## Ru2AgCu3 (Amm2)
PET-OMat-S (machine-learned potential) results
formation energy: 0.4 eV/atom

## Ba2In6Cd (P-3m1)
PBEsol results
formation energy: -0.4 eV/atom